DFT results

Calculations on orthorhombic ordered In0.5Al0.5As0.5P0.5 (space group No. 17) with PBEsol yield an average volume per atom of 24.0 A^3/atom. With PBEsol, we obtain for trigonal NNbTi (space group No. 157) (on the lattice of NbVN) an average DOS within approximately ±0.2 eV of the Fermi level of 0.446 states/eV per atom.